Task: estimate the r2SCAN on r2SCAN+rVV10 geometries result for intact adsorbed pyridine on hydroxylated monoclinic HfO2(-111), with 2.3 terminal OH, 2.3 bridging OH and 2.3 H2O per nm² (coverage 0.76 per nm²).
Answer: ΔVL on adsorption with respect to the adsorbate-free substrate -0.85 eV

Task: estimate the rev-vdW-DF2 on r2SCAN+rVV10 geometries result for one O atom on free-standing monolayer h-BN with a four-atom hole (one B and its three neighbours) (remark: barely checked against measurements).
Answer: E_ads at the preferred site (vs. isolated atom, > 0 if bound) 9.27 eV, formation energy at the deepest site with ½ O2 as reference -6.21 eV and ΔE_trap at the deepest site (relative to a pristine-sheet adatom, negative if trapped) -7.34 eV

Task: estimate the HSE06-D3(BJ)//r2SCAN+rVV10 result for the reaction SiH3Cl(g) → SiH3* + Cl* (dissociative adsorption) at two top atoms that face each other across a trough (bare Si and bare Si) on otherwise H-terminated Si(110) (1.25 nm² surface cell) (remark: not checked against measurements).
Answer: precursor-state adsorption energy before reaction (negative = bound) -0.37 eV and overall reaction energy, from the separated reactants to the product -2.53 eV

Task: estimate the HSE06 ΔSCF on r2SCAN+rVV10 geometries result for an O atom (bonded to H and C, and to Zn of the surface; donating an H bond to O) of intact adsorbed hexafluoroacetylacetone (enol) on hydroxylated (0001) surface of wurtzite ZnO with 5.6 bridging OH groups per nm² (coverage 0.92 × 10¹⁴ cm⁻²) (remark: its lab check passed, but had no case like this; the slab has an unscreened polarization field; the slab's own field lowers the top's lines by roughly 0.2 eV against the substrate's; a bond of the surface opens).
Answer: O 1s core ionization energy (relative to the vacuum level of the surface with no adsorbate, calibrated using one experimental peak) 535.97 eV and EB(O 1s) − EB(substrate O 1s) 2.85 eV

Task: estimate the TASK on r2SCAN geometries result for InAlP2 (P-4m2) with Zn on 3.12% of the In sites (3.4×10²⁰ cm⁻³) (ordered alloy, periodic array of neutral dopants, at the undoped r2SCAN lattice, no spin-orbit coupling) (remark: the same calculation in HSE06 missed its lab check).
Answer: optical effective mass of the undoped host at the same hole concentration in the rigid-band approximation 0.580 m0 and rigid-band unscreened plasma energy of the pristine host at equal hole density 0.899 eV

Task: estimate the rev-vdW-DF2 result for the reaction HfH(cyclo[CCHCHCHCH])Cp(NH)Cl* → HfH(cyclo[CCHCHCHCH])Cp(NH)* + Cl* on Hf/N-terminated HfN(100) (remark: this method missed its lab check).
Answer: activation barrier relative to the adsorbed reactant 0.16 eV

Task: estimate the DFT (r2SCAN) result for solute Bi atoms in intermetallic NiAl in Pm-3m, No. 221 (element-rich limits at μi = μi(pure element) or where a vacancy formation energy reaches zero, other compounds neglected) (remark: this method missed its lab check; may not be converged with the cell's size; this route is in doubt).
Answer: equilibrium Ea for Ni-vacancy-assisted diffusion from the ground-state site, Ni-rich 6.04 eV and Q (V_Ni mechanism, equilibrium, Al-rich, from the most stable site) 2.87 eV

Task: estimate the harmonic transition-state theory on rev-vdW-DF2 result for the reaction Rh(hfac)(CO)2* → Rh(hfac)(CO)* + CO* on Rh(211) precovered with 5.6 CH3 per nm² (1.78 nm² cell, hfac: hexafluoroacetylacetonate) (remark: this method missed its lab check on clean surfaces' barriers; may be too fast, as any rise to the separated fragments isn't counted).
Answer: log10 of the forward rate coefficient in s⁻¹ at 200 °C 7.8, log10 of the forward rate coefficient in s⁻¹ at 300 °C 8.5, log10 of the forward rate coefficient in s⁻¹ at 400 °C 8.9 and log10 of the probability of reaction per impinging gas molecule at 300 °C, provided the layer does not block it 0.0